rhombohedral La$_{6}$N$_{5}$F$_{3}$ in R$\bar{3}$m, #166
functional: r²SCAN
calculated density: 6.31 g/cm^3
E$_{coh}$: 5.86 eV per atom

orthorhombic Sm$_{3}$Lu$_{3}$MoTe$_{2}$ in Amm2, #38
functional: r²SCAN
calculated density: 8.80 g/cm^3
energy above the lowest-energy combination of other phases: 83 meV per atom
Fermi-level density of states: 0.75 per eV per atom